Calculated properties

[r2SCAN+rVV10] ZrMnPO (P4/nmm): E_f = -1.91 eV atom⁻¹
[r2SCAN+rVV10] LiH2PO2 (C2/m): crystal density = 1.64 g cm⁻³, decomposition energy (negative if stable) = 55 meV atom⁻¹, cohesive energy (E_coh) = 4.08 eV atom⁻¹
[GGA-PBEsol] Rh2Pt (Fddd): E_f = -0.01 eV atom⁻¹
[GGA-PBE] AgS4 (C2/c): cell volume per atom = 30.9 A^3/atom
[r2SCAN meta-GGA] MnZn (Fd-3m): maximum local magnetic moment = 3.69 μB, spontaneous magnetization = 0.00 T, Fermi-level spin polarization magnitude = 0.0 %, min(E_non-FM) − E_FM = -381 meV per magnetic atom; vs measured: Mn0.50Zn0.50 (alloy, β1, CsCl type, Pm-3m): ordered moment 3.4 μB (for Mn, canted, total Mn moment, neutron diffraction)
[HSE06 hybrid DFT] HfI3 (C2/m): theoretical E_g^dir = 1.27 eV, crystal density = 5.59 g cm⁻³, decomposition energy (negative if stable) = 59 meV atom⁻¹
[r2SCAN+rVV10] CoTa4Te4 (P4/m): crystal density = 8.21 g cm⁻³, decomposition energy (negative if stable) = 18 meV atom⁻¹, cohesive energy (E_coh) = 5.76 eV atom⁻¹, N(E_F) = 0.38 per eV per atom
[r2SCAN+rVV10] Rb2Eu2OTe2 (I4/mmm): cell volume per atom = 32.4 A^3/atom
[r2SCAN meta-GGA] A-site-ordered perovskite SrCu3Sn4O12: cell volume per atom = 11.4 A^3/atom
[r2SCAN+rVV10] NaV2F6 (C2/m) (remark: the magnetic order is undecided): magnetic moment per atom = 0.56 Bohr magnetons per atom
[r2SCAN meta-GGA] KAuSe (P63/mmc): E_f = -0.78 eV atom⁻¹
[r2SCAN meta-GGA] PdF3 (P42nm): crystal density = 5.00 g cm⁻³, decomposition energy (negative if stable) = 35 meV atom⁻¹, cohesive energy (E_coh) = 3.13 eV atom⁻¹